With the bands' velocities (r²SCAN, with PBEsol's spin-orbit correction), we obtain for TiHf<sub>4</sub>C<sub>5</sub> (I4/m, No. 87) a r2SCAN plasma frequency of 3.35 eV.
Calculations on TiV5C6 (C2/m) with r2SCAN meta-GGA yield a r2SCAN plasma frequency of 4.79 eV, an electrical resistivity of a square nanowire 8 nm wide at 300 K (r2SCAN) of 52.9 μΩ-cm, a phonon contribution to the resistivity at 77 K (Ziman formula, r2SCAN meta-GGA) of 4.25 μΩ-cm, a Drude relaxation time at 300 K (r2SCAN) of 4.7 fs, a relative temperature coefficient of the electron-phonon resistivity, d(ln ρ)/dT, at 300 K of 0.424 % per K and a ratio of the largest to the smallest principal resistivity calculated with r2SCAN of 1.39.